Calculated properties

asymmetric Σ9 (771)/(5̄5̄7) grain boundary in FCC Ag with tilt axis [11̄0]
functional: r²SCAN
remark: a lower structure may exist
shortest Ag-Ag distance: 2.66 Å